First-principles data

With r²SCAN, we obtain for SrMgSi (space group Pnma, #62) a computed maximum bandgap in the neighbourhood of the Fermi energy of 0.242 eV and a computed E_gap (HOMO-LUMO) of 0.242 eV.
Calculations on rock-salt lead monoselenide with r²SCAN+rVV10 yield a lattice parameter along the a axis of 6.140 Å. In experiments on it, a = 6.12 Å (cF8).
With HSE, we obtain for the point defect Pt_Cu (site 3 of 3) in PdCu6 (space group R-3m, #166) (1 in 24) a D(E) averaged from about 0.4 eV below to about 0.4 eV above E_F of 0.234 states/eV per atom.
With MS-PBEl, we obtain for the (110) surface of Ni2GaSi (space group P4/mmm) (3.9 Å film) a workfunction of 4.8 eV.
Calculations on the point defect v_F⁰ in MnTiF6 (manganese fluorotitanate) (space group R-3, #148) (32-atom cell, from the pure elements) with GAM (remark: doubtful: it includes the strain energy of another functional's geometry) yield a defect formation energy of 4.9 eV.
Calculations on CoPdNi2 (space group Cm, #8) with GGA-PBEsol yield a D(E) averaged from about 0.4 eV below to about 0.4 eV above E_F of 1.221 states/eV per atom, a degree of spin polarisation around E_F of -63.18 % and a largest atomic spin magnetic moment of 1.806 μB.
With r²SCAN, we obtain for Y2CuGa (110) (space group P4/mmm, #123) (12.1 Å film) a D(E) averaged from about 0.2 eV below to about 0.2 eV above E_F of 0.693 states/eV per atom.
With GGA-PBEsol, we obtain for the point defect Ag_Mg (site 4 of 7) in Mg14YSn (space group Amm2, #38) (1 in 42) a D(E) averaged from about 0.4 eV below to about 0.4 eV above E_F of 0.464 states/eV per atom.
With r²SCAN, we obtain for a neutral Ti vacancy in Ti2WTa2C5 (space group R-3m) (40-atom cell, from the pure elements) a defect formation energy of 5.8 eV.
Calculations on the point defect Li_Ru in WC-type ruthenium monoboride (1 in 18) with r²SCAN yield a D(E) averaged from about 0.4 eV below to about 0.4 eV above E_F of 0.300 states/eV per atom.
With SevenNet-l3i5 (machine-learned potential), we obtain for the (100) surface of CuCN2 (copper(II) cyanamide) (space group Cmcm, #63) (5.9 Å film) (remark: doubtful: the cells may differ in a second way, such as a distortion that only some of them made, so their differences needn't come from the stated change) an E_surf of 0.4 J m-2.
Calculations on Ti4PdZn (space group P4/mmm, #123) with PET-OMat-S (machine-learned potential) yield a polycrystalline shear modulus in the Voigt-Reuss-Hill approximation of 38.90 GPa, an E_Hill of 105.0 GPa, a second-order elastic constant C11 of 171.3 GPa, a second-order elastic constant C12 of 70.48 GPa, a second-order elastic constant C13 of 112.1 GPa and a second-order elastic constant C33 of 120.5 GPa.
Calculations on MoRuGe (11-20) (space group P-6m2, #187) (8.4 Å film) with HSEsol+SOC yield a D(E) averaged from about 0.2 eV below to about 0.2 eV above E_F of 0.648 states/eV per atom.
With HSE, we obtain for Na3Ba2CaSb2Bi (space group Amm2) a ΔH_f of -0.9 eV per atom.
Calculations on Ag3SeF2 (010) (space group Immm, #71) (5.2 Å film) with HSE03+SOC yield a computed band-gap energy of 0.0 eV.
With GGA-PBEsol, we obtain for ZnO (zinc monoxide) (space group I4/m, #87) a ΔH_f of -1.4 eV per atom. As measured, ZnO (wurtzite, P63mc) has a formation enthalpy of -350.5 kJ/mol (298.15 K).
With PET-OMat-S (machine-learned potential), we obtain for the (101) surface of Pd3Al (space group I4/mcm) (4.4 Å film) an E_surf of 1.3 J m-2.
Calculations on the point defect v_Sn⁰ (next to 6 Te) in Sn3Ge3STe5 (space group P1, #1) (24-atom cell, from the pure elements) with HSE (remark: doubtful: it includes the strain energy of another functional's geometry) yield a defect formation energy of 0.4 eV.
With PET-MAD-S 1.6 (machine-learned potential), we obtain for Ga substituting for Al (site 3 of 3) in RuNi4Al5 (space group P4/mmm) (1 in 20) a ΔE_sub of 0.6 eV.
Calculations on the point defect v_Ru⁰ in RuGaF6 (space group R-3, #148) (32-atom cell) with r²SCAN yield a net spin magnetic moment per cell of 6 μB and a largest atomic spin magnetic moment of 1.287 μB.
With LDA, we obtain for BaCa4Zn (space group P4/mmm, #123) a D(E) averaged from about 0.2 eV below to about 0.2 eV above E_F of 1.358 states/eV per atom.
Calculations on the point defect W_Mo⁰ in TaW4Mo (space group P21/m, #11) (24-atom cell, from the pure elements) with r²SCAN+SOC (remark: doubtful: it includes the strain energy of another functional's geometry) yield a defect formation energy of 0.1 eV.
Calculations on Ta4Nb3 (0001) (space group R-3m, #166) (13.2 Å film) with v2-sregTM yield a D(E) averaged from about 0.2 eV below to about 0.2 eV above E_F of 1.230 states/eV per atom.
Calculations on NbNiAs (001) (space group Pnma, #62) (14.4 Å film) with r²SCAN yield a D(E) averaged from about 0.2 eV below to about 0.2 eV above E_F of 0.508 states/eV per atom.